Computed values

With LAK on r²SCAN geometries, we obtain for an O atom (bonded to 2 In, 1 Ga and 1 Zn; 3.42 Å from the defect) at an O vacancy (charge +2; the missing O was bonded to 1 In, 1 Ga and 1 Zn; nearest metals Zn at 1.7 Å, In at 2.3 Å, Ga at 2.3 Å, Ga at 3.3 Å and Zn at 3.5 Å) in low-density amorphous structure of InGaZnO₄ at 4.75 grams per cubic centimetre (remark: such values missed their lab check; a learned potential made the glass) a ¹⁷O QCC (C_Q) of 2.84 MHz.